Simulation summary

[HSE06] SrCaPtAl (R3m), (11-20) surface, 8.6 Å film (remark: doubtful: it includes the strain energy of another functional's geometry): surface formation energy = 0.71 J/m^2
[r²SCAN] Cd₅OS₄ (I-4m2), (100)-oriented surface, 8.1 Å slab (remark: doubtful: the cells may differ in a second way, such as a distortion that only some of them made, so their differences needn't come from the stated change): surface formation energy = 0.48 J/m^2
[LDA] Cu2FeSnS4 (I-42m), (100) surface, 8.1 Å film (remark: not the ground state): surface formation energy = 1.04 J/m^2
[HSE06] BiInO3 (Pna21), (010) surface, 11.3 Å film: surface formation energy = 0.85 J/m^2
[r2SCAN+D4+SOC] Au6Ag2Zn3 (C2/m), (100) surface, 9.2 Å film: surface formation energy = 1.31 J/m^2
[PBEsol] Co₂AgAl₃ (P4/mmm), (110)-oriented surface, 10.0 Å slab: surface formation energy = 1.87 J/m^2
[PET-MAD-S 1.6 (machine-learned potential)] Mg₃RhAl₃Si₂ (P-62m), (10-10)-oriented surface, 17.4 Å slab: surface formation energy = 1.14 J/m^2
[PBEsol] orthorhombic perovskite scandium chromite, (001)-oriented surface, 10.0 Å slab (remark: not the ground state): surface formation energy = 1.76 J/m^2
[HSE06] SrPo (Fm-3m), (001) surface, 6.8 Å film: surface formation energy = 0.26 J/m^2
[HSE06] Ti₂IrRh (Cmcm), (001)-oriented surface, 8.5 Å slab (remark: doubtful: it includes the strain energy of another functional's geometry): surface formation energy = 2.48 J/m^2
[r2SCAN+rVV10] wurtzite-derived zinc titanium nitride, (010)-oriented surface, 16.2 Å slab: surface formation energy = 2.02 J/m^2
[HSE12s] Nb₂WSi₂ (P4/mbm), (100)-oriented surface, 6.6 Å slab (remark: doubtful: it includes the strain energy of another functional's geometry): surface formation energy = 2.68 J/m^2
[r²SCAN] In₂Al (C2/c), (001)-oriented surface, 6.7 Å slab: surface formation energy = 0.49 J/m^2
[SevenNet-l3i5 (machine-learned potential)] cobalt monogermanide (Pnma), (100)-oriented surface, 13.4 Å slab: surface formation energy = 1.70 J/m^2
[HSE06] CaCuSb (P6₃/mmc), (11-20)-oriented surface, 8.8 Å slab (remark: doubtful: it includes the strain energy of another functional's geometry): surface formation energy = 0.86 J/m^2
[HSE06] Y₃NiIn₅ (P-62m), (10-10)-oriented surface, 12.8 Å slab (remark: doubtful: it includes the strain energy of another functional's geometry): surface formation energy = 1.02 J/m^2
[HSE06] lanthanum yttrium sulfide (P2₁/m), (100)-oriented surface, 15.6 Å slab: surface formation energy = 0.54 J/m^2
[HSE12s] Pd₆Au₂Ag (C2/m), (001)-oriented surface, 7.9 Å slab (remark: doubtful: it includes the strain energy of another functional's geometry): surface formation energy = 1.49 J/m^2
[HSE06] Sc₅Ni₄Zn (P4/mmm), (110)-oriented surface, 4.5 Å slab (remark: doubtful: it includes the strain energy of another functional's geometry): surface formation energy = 1.28 J/m^2
[SevenNet-l3i5 (machine-learned potential)] Ir2NiO6 (P42/mnm), (001) surface, 4.6 Å film: surface formation energy = 1.67 J/m^2
[HSE06] NbV₄Mn₅ (P4/mmm), (101)-oriented surface, 8.5 Å slab (remark: doubtful: it includes the strain energy of another functional's geometry): surface formation energy = 3.78 J/m^2
[PBEsol] Y₂Fe₃Si (P6₃/mmc), (10-10)-oriented surface, 8.8 Å slab: surface formation energy = 1.68 J/m^2
[SevenNet-l3i5 (machine-learned potential)] PtPd₂Ge₄ (R-3m), (11-20)-oriented surface, 3.9 Å slab: surface formation energy = 0.56 J/m^2
[r²SCAN] CrB-type SrGe (Cmcm), (001) surface, 18.6 Å film: surface formation energy = 0.57 J/m^2